First-principles data

AgScSe$_2$ [R$\bar{3}$m]; G₀W₀@r2SCAN; least direct gap by G0W0 from r2SCAN 2.84 eV; excess of the least direct gap over the band gap by G0W0 from r2SCAN 0.64 eV
Sr$_2$AuAs [Fm$\bar{3}$m]; r2SCAN; density 6.74 g/cm³; energy above competing phases 41 meV/atom; cohesive energy 3.58 eV/atom
Na$_4$Si$_5$N$_8$ [C2]; HSE06; volume 10.9 Å³/atom
La$_4$PI$_5$ [C2/m]; r2SCAN+rVV10; volume 37.0 Å³/atom